Simulation summary

Task: estimate the r2SCAN+rVV10 result for Ba2Nd7P6 (R-3m).
Answer: density 5.25 g/cm³, energy above competing phases 26 meV/atom and states at Fermi level 0.42 per eV per atom

Q: What does r2SCAN+rVV10 give for orthorhombic Sr14Ge11N6 (No. 59)?
A: The density is 4.67 g/cm³, the energy above competing phases is 4 meV/atom, the cohesive energy is 4.07 eV/atom and the states at Fermi level is 0.20 per eV per atom.

Task: estimate the r2SCAN+rVV10 result for triclinic CsBr2Cl5 (No. 2).
Answer: density 3.25 g/cm³, energy above competing phases 49 meV/atom and cohesive energy 1.99 eV/atom

Task: estimate the r2SCAN meta-GGA result for cubic Ra6ThO8 (No. 225).
Answer: density 7.91 g/cm³, energy above competing phases 25 meV/atom and cohesive energy 5.34 eV/atom

Q: What does r2SCAN meta-GGA give for hexagonal Pd2Be3Si (No. 194)?
A: The density is 6.88 g/cm³, the energy above competing phases is 56 meV/atom, the cohesive energy is 4.42 eV/atom and the states at Fermi level is 0.17 per eV per atom.

Q: What does r2SCAN meta-GGA give for Au4Al3 (Im-3m)?
A: The density is 11.97 g/cm³, the energy above competing phases is 55 meV/atom, the cohesive energy is 3.82 eV/atom and the states at Fermi level is 0.24 per eV per atom.

Task: estimate the r2SCAN meta-GGA result for orthorhombic VMn2Co3Ge2P (No. 38).
Answer: density 7.56 g/cm³, energy above competing phases 62 meV/atom, cohesive energy 4.43 eV/atom and states at Fermi level 0.37 per eV per atom

Q: What does r2SCAN meta-GGA give for rhombohedral Sr6Tl2Ga9Al6Ge31 (No. 146)?
A: The density is 5.28 g/cm³, the energy above competing phases is 52 meV/atom, the cohesive energy is 3.59 eV/atom and the states at Fermi level is 0.21 per eV per atom.

Q: What does r2SCAN meta-GGA give for orthorhombic B2O3 (No. 60)?
A: The density is 3.09 g/cm³, the energy above competing phases is 23 meV/atom and the cohesive energy is 6.70 eV/atom.
Experimentally, B2O3 (amorphous, vitreous) has a density of 1.844 g/cm³ (298 K). Experimentally, B2O3 (phase not stated) has a cohesive energy of 6.467 eV per atom (heats of formation).

Q: What does r2SCAN meta-GGA give for LaV3O9 (P21/m)?
A: The density is 4.19 g/cm³, the energy above competing phases is 15 meV/atom and the cohesive energy is 6.18 eV/atom.

Q: What does r2SCAN meta-GGA give for monoclinic InVO4 (C2/m)?
A: The density is 4.60 g/cm³, the energy above competing phases is 24 meV/atom and the cohesive energy is 5.33 eV/atom.
Experiment gives InVO4 (phase not stated) a density of 4.61 g/cm³ (crystalline phase).

Q: What does r2SCAN meta-GGA give for tetragonal Ta2Mo3 (No. 139)?
A: The density is 13.13 g/cm³, the energy above competing phases is -5 meV/atom, the cohesive energy is 6.73 eV/atom and the states at Fermi level is 0.55 per eV per atom.

Q: What does r2SCAN+rVV10 give for alpha-MnS (Fm-3m)?
A: The density is 4.24 g/cm³, the energy above competing phases is 13 meV/atom and the cohesive energy is 4.36 eV/atom.
As measured, MnS (Fm-3m) has a density of 3.99 g/cm³ (α, pycnometry) and a cohesive energy of 773.7 kJ/mol (enthalpy of atomisation at 298 K).

Task: estimate the r2SCAN+rVV10 result for CsRb3(SeH)2I2 (R3m).
Answer: density 3.53 g/cm³, energy above competing phases 20 meV/atom and cohesive energy 2.81 eV/atom

Task: estimate the r2SCAN meta-GGA result for orthorhombic YMo2Si (No. 63).
Answer: density 6.59 g/cm³, energy above competing phases 143 meV/atom, cohesive energy 5.32 eV/atom and states at Fermi level 0.82 per eV per atom

Q: What does rev-vdW-DF2 give for orthorhombic Na2N (No. 35)?
A: The density is 1.22 g/cm³, the energy above competing phases is 86 meV/atom and the states at Fermi level is 0.53 per eV per atom.

Task: estimate the r2SCAN+rVV10 result for trigonal CdZnSeS (No. 156).
Answer: density 5.06 g/cm³ and cohesive energy 3.01 eV/atom

Q: What does r2SCAN+rVV10 give for orthorhombic ScAsSe2S (No. 62)?
A: The density is 4.27 g/cm³, the energy above competing phases is 42 meV/atom and the cohesive energy is 4.23 eV/atom.

Q: What does r2SCAN meta-GGA give for orthorhombic Co7ZnB4 (No. 65)?
A: The density is 8.21 g/cm³, the energy above competing phases is 81 meV/atom, the cohesive energy is 5.06 eV/atom and the states at Fermi level is 0.55 per eV per atom.

Q: What does r2SCAN+U give for rhombohedral IrWO6 (No. 148)?
A: The density is 7.58 g/cm³, the energy above competing phases is 97 meV/atom and the states at Fermi level is 0.14 per eV per atom.

Q: What does DFT (PBEsol) give for rock-salt InTe?
A: The density is 6.89 g/cm³, the energy above competing phases is -25 meV/atom and the states at Fermi level is 0.44 per eV per atom.
As measured, InTe (I4/mcm) has a density of 6.29 g/cm³ (298 K).

Task: estimate the r2SCAN meta-GGA result for Sr2GaNbO6 (I4/m).
Answer: density 5.88 g/cm³, energy above competing phases -28 meV/atom and cohesive energy 5.97 eV/atom

Q: What does DFT (PBEsol) give for tetragonal Y3AlSi5 (No. 109)?
A: The density is 4.20 g/cm³, the energy above competing phases is 69 meV/atom and the states at Fermi level is 0.43 per eV per atom.

Task: estimate the r2SCAN meta-GGA result for monoclinic BAsO3 (No. 9).
Answer: density 3.12 g/cm³ and cohesive energy 5.39 eV/atom

Q: What does r2SCAN+rVV10 give for hexagonal TiSeS (No. 186) (NSP calculation)?
A: The density is 4.30 g/cm³ and the cohesive energy is 4.92 eV/atom.

Q: What does DFT (PBEsol) give for trigonal Sc6ZrTe9 (No. 162)?
A: The density is 5.88 g/cm³, the energy above competing phases is 64 meV/atom and the states at Fermi level is 0.52 per eV per atom.

Q: What does r2SCAN meta-GGA give for tetragonal LuHfN2 (No. 123)?
A: The density is 12.92 g/cm³, the energy above competing phases is 36 meV/atom, the cohesive energy is 7.06 eV/atom and the states at Fermi level is 0.19 per eV per atom.

Q: What does r2SCAN+rVV10 give for triclinic Ca4CoHf5Ti5TaO28 (No. 1)?
A: The density is 6.57 g/cm³, the energy above competing phases is 22 meV/atom and the cohesive energy is 7.10 eV/atom.

Task: estimate the r2SCAN+rVV10 result for SnGeF6 (R-3).
Answer: density 4.54 g/cm³ and cohesive energy 4.16 eV/atom

Q: What does r2SCAN+U give for orthorhombic BaCr2O4 (No. 59)?
A: The density is 5.37 g/cm³ and the energy above competing phases is -64 meV/atom.
As measured, BaCr2O4 (orthorhombic) has a density of 4.9 g/cm³.

Q: What does r2SCAN meta-GGA give for LaMoBO6 (P21)?
A: The density is 4.90 g/cm³, the energy above competing phases is 1 meV/atom and the cohesive energy is 6.47 eV/atom.

Q: What does r2SCAN meta-GGA give for triclinic TlCu3In6SiTe13 (No. 1)?
A: The density is 5.67 g/cm³, the energy above competing phases is 28 meV/atom and the cohesive energy is 2.95 eV/atom.